Crystal, Space group, System, Functional, Remark, Result
Si(001)-(2×1) surface terminated with hydrogen except at the reaction site, -, "band of the wag of SiH2 bonded to Ge and Si (one mode per cell) at the reacting site after the step Si2H6(g) → Si2H5* + H* (at the two atoms of one dimer (bare Si and bare Ge)), 2.4 nm² per periodic cell", rev-vdW-DF2, not checked against measurements; the product may have lower forms, "infrared intensity (per cell, field normal to the surface) 45 km/mol"
amorphous oxide with a metal composition of In:Ga:Zn = 2:1:1, -, "O atom (bonded to 3 In and 1 Ga; 2.92 Å from the defect) at an O vacancy (charge +2; the missing O was bonded to 2 In and 1 Ga; nearest metals In at 2.2 Å, Ga at 2.9 Å, Zn at 3.2 Å, In at 3.4 Å and Ga at 3.8 Å)", DFT-r2SCAN, such values missed their lab check; a learned potential made the glass, quadrupole coupling C_Q of ¹⁷O -2.71 MHz; field-gradient asymmetry η 0.63
amorphous In-Ga-Zn oxide (In:Ga:Zn = 3:2:1), -, "In atom (neighbours O at 2.06, 2.10, 2.13, 2.14 and 2.36 Å; nearest metal In at 3.35 Å; 5.59 Å from the defect) at an O vacancy holding one H (charge 0; as H on metal; the missing O was bonded to 1 In, 1 Ga and 1 Zn; nearest metals Ga at 1.9 Å, In at 2.0 Å, Zn at 2.3 Å, In at 2.8 Å and Ga at 3.0 Å)", HSE06 on r²SCAN geometries, not checked against measurements; a learned potential made the glass; it may ionize in a larger cell; this method's Ga and In couplings were 30 to 70% too small in two measured radicals; the isotropic part lacks core polarization; this form is never the stable one in HSE06, isotropic ¹¹⁵In hyperfine coupling 95.0 MHz; principal ¹¹⁵In hyperfine value (smallest in size) 94.0 MHz; principal ¹¹⁵In hyperfine value (middle in size) 94.0 MHz; principal ¹¹⁵In hyperfine value (largest in size) 98.0 MHz
"initially bare bixbyite In2O3(111), after adsorbing 10.1 HCl per nm²", -, 1.78 nm² cell, r²SCAN+rVV10, "a rebuilt layer, which a real surface needn't reach", mean Bader charge (added H bonded to 1 O) 0.62 e; mean H-O bond length (added H bonded to 1 O) 0.988 Å
gaseous C2F3, -, name: trifluorovinyl radical, B2GP-PLYP-D3(BJ)//ωB97X-D3(BJ), a ground state's spin is unsure, adiabatic ionization energy 9.93 eV
free-standing (011) slab of nonpolar orthorhombic (Pbcn) Hf0.5Zr0.5O2 with 7 cation layers, -, "indices based on a 4.9 × 5.7 × 5.2 Å unit cell, layered Hf/Zr ordering, bare surfaces", one-shot HSE06 on r²SCAN+rVV10 orbitals and geometries, this method missed its lab check; the k-mesh can miss a band edge, "ionisation energy (from the bulk band edge, face with the higher vacuum level) 8.69 eV; ionisation energy (from the bulk band edge, face with the lower vacuum level) 8.45 eV"
"wurtzite AlN with Y on 25% of the cation sites, with the dopants filling whole columns along c", -, "stress-free, Al36Y12N48 cell", DFT-HSE06, this method missed its lab check, calculated band gap (counting any defect levels) 4.28 eV
amorphous SiC:H with a hydrogen content of 42 at.% (simulation cell Si40C44H60), -, "reaction Si-C + HF → Si-F + H-C of one molecule with one Si-C bond, at one typical 1.89 Å bond of the attacked SiC4 unit, leaving-group C attached to 2 H and 2 Si, its other bonds at 105°, 107° and 115° to this one", PBE0-D3(BJ) on r²SCAN+rVV10 geometries, "barely checked against measurements; the glass is a bond-switching model; probably about 0.2 eV too low, to judge by coupled cluster on molecules; the highest of 2 saddles; a higher saddle may lie on the way", transition-state energy (relative to the free gas and the empty glass) 2.14 eV; activation barrier (from the molecule's lowest state beside the bond) 2.37 eV
Ni-Al compound Ni₂Al₃, P-3m1, "Cl on the Al site, Al 1a site", DFT-r2SCAN, not checked against measurements, "formation energy relative to that of Cl's most stable site (extreme Ni-rich limit, where a native defect costs no energy) 0.68 eV; formation energy relative to that of Cl's most stable site (extreme Al-rich limit, where a native defect costs no energy) 2.31 eV; formation energy relative to that of Cl's most stable site (chemical potentials midway between their two extremes) 1.49 eV"
OH-terminated amorphous SiO2 (4.1 OH nm⁻²), -, "band of the Si-O stretch of OH bonded to Si (mixed with the motion of the slab's own bonds; the lower in wavenumber of 2 such; one mode per cell) at the reacting site before the step O-SiHCl2* + H2O → O-SiHCl(OH)* + HCl (earlier: SiHCl3 binds at O-H and loses Cl as HCl), 1.5 nm² per periodic cell", rev-vdW-DF2, "one small patch, and a learned potential made the glass", mean length of the stretching bonds 1.639 Å
GaF3(01-12) slab at its fivefold-coordinated site, -, "ligand transfer F* + BCl3 → Cl* + BFCl2, which hands Cl to a top Ga atom (originally bonded to 5 F), 2.01 nm² slab cell", HSE06-D3(BJ)//r²SCAN+rVV10, r2SCAN+rVV10 missed its lab check on barriers; a lower path may exist; the saddle may be that of another motion, activation barrier (from the adsorbed state) 0.19 eV; transition-state energy (relative to the separated reactants) -0.84 eV; reverse barrier (from the adsorbed products) 0.03 eV
first transition state in the aqueous cleavage of the Si-N bond of SiH2(NH2)-NHSiH3 (a cluster model of hydrogen-rich nitride or polysilazane) by water (helped by H3PO4), -, "3 further explicit waters, etchant at 1 mol/L, associative path; at this point: Si-O forms", B3LYP-D4/C-PCM, -, Si-N distance (bond to the leaving group) 1.712 Å; magnitude of the imaginary frequency 59 cm-1; Si-O distance (forming bond) 2.214 Å; angle between the forming bond and the bond to the leaving group 81 degrees
aluminum (Al), "Fm-3m, #225", "substitutional-interstitial W-N pair (W on the Al site), pair at 2.08 Å in a cell of 108 lattice sites, no bridging host atoms, 3 Al in the first shell of N", DFT-r2SCAN, "not checked against measurements; the interaction reaches far, so further shells and periodic images may matter", binding energy (positive if they attract) -0.813 eV
unsupported (110) nanosheet of 10 cation layers taken from cubic rock-salt MgO (Fm-3m), -, "2×2 in-plane cell, uptake of 2 HF per face per 50 Å²", r²SCAN+rVV10, not checked against measurements, "change from the bulk in the spacing between cation layers 1 and 2 (counted from the surface, mean of both faces) -2.7 %; change from the bulk in the spacing between cation layers 2 and 3 (counted from the surface, mean of both faces) 1.0 %; change from the bulk in the spacing between cation layers 3 and 4 (counted from the surface, mean of both faces) -0.1 %; change from the bulk in the spacing between cation layers 4 and 5 (counted from the surface, mean of both faces) 0.0 %; change from the bulk in the spacing between cation layers 5 and 6 (counted from the surface, mean of both faces) 0.2 %"
wurtzite (B4) ZnO with a bare (10-10) surface, -, "Cl atom (bonded to 2 Zn of the surface) of the adsorbed product of the step MoO2Cl* → MoO2* + Cl* (earlier: MoO2Cl2 dissociates at its bond to Cl), surface coverage 0.75 nm⁻²", r²SCAN ΔSCF on r²SCAN+rVV10 geometries, "its lab check passed, but had no case like this; the product may have lower forms", "core-level Cl 2p3/2 binding energy (from the vacuum level of the adsorbate-free surface, calibrated to one measured line) 203.70 eV"
sublimation 1/3 Ga3(C6H14Sb)3(Me)6(s) → GaC8H20Sb(g) (C6H14Sb has SMILES C[CH](C)[Sb-][CH](C)C), -, "molecular crystal, sp. gr. P21/c, Z(primitive) = 4", r²SCAN-D4//rev-vdW-DF2, the same calculation in rev-vdW-DF2 missed its lab check on differences between like compounds, static sublimation energy (no vibrations) 143.3 kJ/mol; sublimation enthalpy at 298 K (estimated as the static energy minus 2RT) 138.3 kJ/mol
fragmentation of surface-bound Mo(NH2)F6 into surface-bound MoF6 and NH2 on the (001) face of beta-Mo2N terminated by molybdenum and nitrogen, -, -, harmonic transition-state theory on r²SCAN+rVV10//rev-vdW-DF2, "the same calculation in rev-vdW-DF2 missed its lab check on barriers; may include the slab's own magnetism; the barrier may be too low, as DFT didn't follow the whole path", "log10 of the forward rate constant in s⁻¹ (200 °C) 9.6; log10 of the forward rate constant in s⁻¹ (300 °C) 10.3; log10 of the forward rate constant in s⁻¹ (400 °C) 10.8; log10 of the backward rate constant in s⁻¹ (300 °C, per site at unit coverages) 4.3"
fluorite-type platinum dialuminide, "Fm-3m, #225", cell and coordinates from the r²SCAN meta-GGA, HSE06 + Boltzmann transport with a constant mean free path, the same calculation in r2SCAN missed its lab check, ordinary weak-field Hall coefficient at 295 K (negative if electron-like) 0.521 ×10⁻¹⁰ m³/C
copper (Cu), "Fm-3m, #225", "cleavage along a (100) plane doped with Sn at Cu sites, 3.92 Sn atoms/nm² (1 per 4 primitive surface cells), charge-neutral supercell, cleaved between atomic layers 1.79 Å apart", PBEsol on rescaled r²SCAN geometries, not checked against measurements, relaxed work of separation (both faces together) 2.74 J/m²
bare ruthenium(0001), -, "reaction [C4H4S]* + Ru(tmm)(CO)3 → [C4H4S]Ru(tmm)(CO)2* + CO (Ru(tmm)(CO)3 = tricarbonyl(trimethylenemethane)ruthenium) at a full inhibitor layer of thiophene (bound by thiophene → C4H4S*; 2.5 per nm²), in-plane cell area 1.57 nm²", optB88-vdW//r²SCAN+rVV10, not checked against measurements; the separated products may be too high, reaction energy (from the separated reactants to the separated products) 0.42 eV
the reaction Co(tmeda)Cl* → CoCl* + tmeda* on Co/Si-terminated CoSi(100) precovered with 15.4 Si per nm², -, "1.56 nm² cell, tmeda: tetramethylethylenediamine", RPBE//rev-vdW-DF2, "the surface itself rearranges; an adsorbed state may be short-lived; the saddle has no imaginary mode on a rigid slab; the layer is metastable; a lower path, on which other bonds change too, may exist; DFT didn't follow the whole path; the saddle is mainly another motion than the bond's breaking", activation barrier from the adsorbed reactant 0.60 eV
BN(C(CH3)(NCH3))(CH3) adsorbed on Co(0001), -, -, rev-vdW-DF2, -, net Bader charge on the adsorbate -0.07 e; work function change on adsorption (one adsorbate per 0.85 nm²) -1.88 eV; highest harmonic wavenumber of the adsorbate 3068 cm-1
"La-doped polar orthorhombic ZrO2 (Pca2₁) with La on 12.5% of cation sites, compensating vacancies on 3.12% of O sites, and the dopants filling adjacent cation planes normal to b in turn", -, "unstressed, Zr28La4O62 simulation cell, polarization switching of 32 f.u. along the lowest unconstrained path identified", r²SCAN+rVV10, not checked against measurements, switching barrier 34.3 meV per formula unit
free-standing monolayer SnSe (puckered), -, -, rev-vdW-DF2, -, calculated band gap 1.01 eV